First-principles data

At the r2SCAN+rVV10 level, a surface Co atom (bonded to 9 Co, and to Cl and Mo of the adsorbate; 0.1 Å above the adsorbate-free surface's top heavy atom; one of 2 alike) beside intact adsorbed MoOCl4 on clean Co(0001) (surface concentration Γ = 1.19 nm⁻²) (remark: at best metastable, as a reacted form is lower) shows a d_min(Co–Co) of 2.43 Å, a longest Co–Co bond of 2.49 Å, a distance from surface Co to the bonded Cl atom of the adsorbate of 2.35 Å and a distance from surface Co to the bonded Mo atom of the adsorbate of 3.15 Å.